Computed values

According to PET-MAD-S 1.6+D3(BJ) (machine-learned potential), ordered W0.25Mo0.75Se2 in #187 (uniaxial [1-100] strain of +1%, laterally clamped) has a ΔE vs. the undeformed cell of 1.081 meV/atom and a uniaxial normal stress (compression negative) of 1.639 GPa. According to rVV10, Cd2AsI in #160 (remark: doubtful: it includes the strain energy of another functional's geometry) has a formation enthalpy of -0.35 eV/atom. At the PBE level, WCrGe2Si2 in #38 (-2% (100) biaxial strain) (remark: doubtful) shows a near-Fermi-level density of states (DOS, window half-width ≈ 0.2 eV) of 0.148 states/eV per atom. According to PBE+D3(BJ), W3ReS8 in Pmm2 (+1.2% uniaxial strain along [001]) has a near-Fermi-level density of states (DOS, window half-width ≈ 0.4 eV) of 0.219 states/eV per atom, a ΔE vs. the undeformed cell of 1.470 meV/atom and a uniaxial normal stress (compression negative) of 2.283 GPa. According to PBE, Hg2ZnTe3 in #119 (remark: doubtful) has a second-order elastic constant C44 of 21.18 GPa, a Hill-averaged Poisson ratio of 0.332, an isotropic aggregate VP of 2.897 km/s, a transverse acoustic velocity vT in polycrystalline form of 1.453 km/s and a Debye temperature from elastic constants of 148.9 K. According to PBE, ordered Mg0.2Zn0.8Se in #160 has an atomic volume of 24.8 Å³ per atom. At the r2SCAN level, CoNi7Ge4Si4 in Pm (-1% biaxial strain in the (010) plane) shows an atomic volume of 12.4 Å³ per atom. According to PBE, WMoCo2Al4 in Pmm2 (+0.5% biaxial strain in the (001) plane) (remark: not the ground state) has an atomic volume of 14.0 Å³ per atom. According to PBE, a sheet of ordered As2Se1.5S1.5 (uniaxially strained by -1% along a shortest lattice vector) (remark: doubtful) has a conduction band minimum below the vacuum level of 3.67 eV. According to r2SCAN+rVV10, ordered Sn1.5Ge0.5C in #156 has a near-Fermi-level density of states (DOS, window half-width ≈ 0.4 eV) of 0.148 states/eV per atom. At the PBE level, In3GaTe4 in I422 (remark: doubtful: it includes the strain energy of another functional's geometry) shows a formation enthalpy of -0.23 eV/atom. At the r2SCAN+rVV10 level, CsCNS in Pnma (+1.2% shear strain between [010] and [001]) shows a hole eff. mass (directional harmonic avg.) of 4.030 m0. At the LDA level, CdI2-type HfSe2 (under biaxial strain of +3% in the (0001) plane, other dimensions fixed) shows a ΔE vs. the undeformed cell of 19.60 meV/atom and an average in-plane stress (σxx + σyy)/2 (tensile > 0) of 4.238 GPa. According to RPBE, Ba2PbO4 in Pbam (on the lattice of Sr2PbO4) has a hole eff. mass (directional harmonic avg.) of 1.441 m0. According to PBEsol, Cu2Mn2AsP in #99 (remark: not the ground state) has a formation enthalpy of -0.12 eV/atom. According to PBE, InGa2P3 in #44 has an effective mass of electrons of 0.08 m0. According to PBEsol, Mo3TiS8 in P-6m2 (remark: doubtful: it includes the strain energy of another functional's geometry) has a formation enthalpy of -1.03 eV/atom. According to PBEsol, Ga2NSb in #156 has a density of 6.095 g cm⁻³, an average nearest-neighbour interatomic distance of 2.151 angstrom, a unit-cell parameter a of 3.593 angstrom, a length of lattice vector c of 6.707 angstrom and an average of the 4 shortest interatomic distances from the Sb site of 2.636 angstrom. At the LDA level, a sheet of Hf4SnSe10 (remark: doubtful: the gap is so narrow that the bands may be crossed or inverted) shows a theoretical bandgap of 0.13 eV. At the SevenNet-0 (machine-learned potential) level, Hg6SeS2Te3 in P31m shows a second-order elastic constant C44 of 5.90 GPa. According to r2SCAN, Mg3Sb2P4 in #215 (+3.6% (001) biaxial strain) (remark: without LO-TO splitting) has a top zone-centre optical mode of 326 1/cm. According to PBEsol, Ti2MnOs in #225 has a total magnetic moment per atom of 0.12 μB per atom. At the PET-OMat-S (machine-learned potential) level, PtPd2NiGe4 in #6 shows a formation enthalpy of -0.40 eV/atom. At the PBE level, YFeS3 in #221 shows an atomic volume of 18.6 Å³ per atom.